First-principles data

compound, symmetry, functional, result
Mn2K3Br2Cl5, "I4/mmm, tetragonal", r²SCAN+U+rVV10, main component Vzz of the EFG tensor at Mn -0.38 ×10²¹ V/m²; EFG asymmetry parameter η at the Mn site 0.00; magnitude of the Mn quadrupole coupling constant 3.06 MHz; Mn NQR frequency ν_NQR (highest line) 0.918 MHz; main component Vzz of the EFG tensor at Br 11.1 ×10²¹ V/m²; EFG asymmetry parameter η at the Br site 0.00
Fe4ZrAs2, "P4_2/mnm, tetragonal", r²SCAN, main component Vzz of the EFG tensor at As -1.81 ×10²¹ V/m²; EFG asymmetry parameter η at the As site 0.79; magnitude of the As quadrupole coupling constant 13.6 MHz; As NQR frequency ν_NQR (highest line) 7.46 MHz
RhNi2Cs2S4, "Fmmm, orthorhombic", r²SCAN+rVV10, main component Vzz of the EFG tensor at Cs -6.36 ×10²¹ V/m²; EFG asymmetry parameter η at the Cs site 0.13; magnitude of the Cs quadrupole coupling constant 0.528 MHz; Cs NQR frequency ν_NQR (highest line) 0.113 MHz; main component Vzz of the EFG tensor at Ni -11.9 ×10²¹ V/m²; EFG asymmetry parameter η at the Ni site 0.58
C6H12PON3, "R3m, rhombohedral", r²SCAN+rVV10, main component Vzz of the EFG tensor at P -0.36 ×10²¹ V/m²; EFG asymmetry parameter η at the P site 0.00; main component Vzz of the EFG tensor at O 7.90 ×10²¹ V/m²; EFG asymmetry parameter η at the O site 0.00; magnitude of the O quadrupole coupling constant 4.89 MHz; O NQR frequency ν_NQR (highest line) 1.47 MHz
WMgSrRaO6, "F-43m, cubic", r²SCAN, main component Vzz of the EFG tensor at Ra 0.00 ×10²¹ V/m²; main component Vzz of the EFG tensor at Sr 0.00 ×10²¹ V/m²; main component Vzz of the EFG tensor at Mg 0.00 ×10²¹ V/m²; main component Vzz of the EFG tensor at W 0.00 ×10²¹ V/m²; main component Vzz of the EFG tensor at O -1.47 ×10²¹ V/m²; EFG asymmetry parameter η at the O site 0.88
NaPbPdO4, C2/c, r²SCAN, main component Vzz of the EFG tensor at Na -0.36 ×10²¹ V/m²; EFG asymmetry parameter η at the Na site 0.89; magnitude of the Na quadrupole coupling constant 0.904 MHz; Na NQR frequency ν_NQR (highest line) 0.508 MHz; main component Vzz of the EFG tensor at Pb -27.6 ×10²¹ V/m²; EFG asymmetry parameter η at the Pb site 0.45
PdFeSb4, "P2/m, monoclinic", r²SCAN, main component Vzz of the EFG tensor at Fe -7.75 ×10²¹ V/m²; EFG asymmetry parameter η at the Fe site 0.79; main component Vzz of the EFG tensor at Pd -3.92 ×10²¹ V/m²; EFG asymmetry parameter η at the Pd site 0.96; magnitude of the Pd quadrupole coupling constant 62.6 MHz; Pd NQR frequency ν_NQR (highest line) 16.7 MHz
Au2Ni, "I4/mmm, tetragonal", r²SCAN, main component Vzz of the EFG tensor at Ni -9.13 ×10²¹ V/m²; EFG asymmetry parameter η at the Ni site 0.11; magnitude of the Ni quadrupole coupling constant 35.8 MHz; Ni NQR frequency ν_NQR (highest line) 17.9 MHz
Am2Be2SiO7, "P-42_1m, tetragonal", r²SCAN, main component Vzz of the EFG tensor at Be -0.43 ×10²¹ V/m²; EFG asymmetry parameter η at the Be site 0.64; magnitude of the Be quadrupole coupling constant 0.544 MHz; Be NQR frequency ν_NQR (highest line) 0.290 MHz; main component Vzz of the EFG tensor at Si 1.00 ×10²¹ V/m²; EFG asymmetry parameter η at the Si site 0.00
BiMg5Y6, "Immm, orthorhombic", r²SCAN, main component Vzz of the EFG tensor at Bi 4.31 ×10²¹ V/m²; EFG asymmetry parameter η at the Bi site 0.68; magnitude of the Bi quadrupole coupling constant 44.0 MHz; Bi NQR frequency ν_NQR (highest line) 7.04 MHz
AlZnPd2Sr2, "Ibam, orthorhombic", r²SCAN, main component Vzz of the EFG tensor at Sr 1.94 ×10²¹ V/m²; EFG asymmetry parameter η at the Sr site 0.05; magnitude of the Sr quadrupole coupling constant 14.3 MHz; Sr NQR frequency ν_NQR (highest line) 2.38 MHz; main component Vzz of the EFG tensor at Pd -1.93 ×10²¹ V/m²; EFG asymmetry parameter η at the Pd site 0.05
BiSnInCa, "Pmmm, orthorhombic", r²SCAN+rVV10, main component Vzz of the EFG tensor at Ca 0.52 ×10²¹ V/m²; EFG asymmetry parameter η at the Ca site 0.75; magnitude of the Ca quadrupole coupling constant 0.516 MHz; Ca NQR frequency ν_NQR (highest line) 0.104 MHz; main component Vzz of the EFG tensor at In -6.28 ×10²¹ V/m²; EFG asymmetry parameter η at the In site 0.51
SrCo6Ga12, R-3m, r²SCAN, main component Vzz of the EFG tensor at Sr 0.54 ×10²¹ V/m²; EFG asymmetry parameter η at the Sr site 0.00; magnitude of the Sr quadrupole coupling constant 3.98 MHz; Sr NQR frequency ν_NQR (highest line) 0.663 MHz; main component Vzz of the EFG tensor at Co 0.93 ×10²¹ V/m²; EFG asymmetry parameter η at the Co site 0.71
Co2Fe5, "C2/m, monoclinic", r²SCAN, main component Vzz of the EFG tensor at Co -1.61 ×10²¹ V/m²; EFG asymmetry parameter η at the Co site 0.99; magnitude of the Co quadrupole coupling constant 16.4 MHz; Co NQR frequency ν_NQR (highest line) 3.14 MHz
InMg4Ca5, "P4/mmm, tetragonal", r²SCAN, main component Vzz of the EFG tensor at In -4.52 ×10²¹ V/m²; EFG asymmetry parameter η at the In site 0.00; magnitude of the In quadrupole coupling constant 84.3 MHz; In NQR frequency ν_NQR (highest line) 14.1 MHz
Sc4GaSe2S, P2/m, r²SCAN, main component Vzz of the EFG tensor at Ga 3.50 ×10²¹ V/m²; EFG asymmetry parameter η at the Ga site 0.17; magnitude of the Ga quadrupole coupling constant 14.5 MHz; Ga NQR frequency ν_NQR (highest line) 7.28 MHz; main component Vzz of the EFG tensor at S -0.79 ×10²¹ V/m²; EFG asymmetry parameter η at the S site 0.38